DFT results

Task: estimate the LAK on r2SCAN geometries result for an O atom (bonded to 1 In, 1 Ga and 2 Zn; 3.11 Å from the defect) at interstitial H (charge +1; as a hydroxyl; nearest metals In at 2.6 Å, Zn at 2.6 Å, In at 2.6 Å, Ga at 2.7 Å and Zn at 2.9 Å) in amorphous phase of InGaZnO$_4$ (3 K/ps quench) (remark: such values missed their lab check; a learned potential made the glass; includes a lasting rearrangement of the glass).
Answer: quadrupole coupling C_Q of ¹⁷O 2.01 MHz